Simulation summary

| compound | space group | case | functional | result |
|---|---|---|---|---|
| La2Cu2O5 | Pbam | vanadium substitutional on La, substitution level 1/8 | PET-MAD-S 1.6 (machine-learned potential) | substitution energy 3.6 eV |
| Fe4PtPd3 | Cmmm | neutral Pd vacancy (site 2 of 3), periodic cell with 32 atoms | DFT-PBEsol | N(E) within ~0.4 eV of E_F 0.800 states/eV per atom; spin polarization P close to the Fermi level -53.98 %; net magnetic moment of the simulation cell (spin only) 51.73 Bohr magnetons; largest atomic spin magnetic moment 2.959 Bohr magnetons |